| Crystal | System | Theory | Remark | E_seg vs. substitutional solute in bulk Ru (E_seg < 0: segregation favored) [eV] |
|---|---|---|---|---|
| hcp-Ru STGB (10-11)[1-210] with Mg solute | solute replacing Ru at 1.9 Å from the GB plane, coverage of 1 atom per 0.66 nm² | r2SCAN | this method missed its lab check | -0.21 |